Crystal & Space group & System & Functional & Lattice constant a [Å] & Lattice constant c [Å] & Density [g/cm³] & Mean distance to the nearest neighbour [Å] & Mean distance from the Cu site to its 8 nearest neighbours [Å] \\
\hline
tetragonal RuCuGa$_{2}$ & P4/mmm & at 6 GPa & PBE & 3.110 & 5.557 & 9.396 & 2.598 & 2.607 \\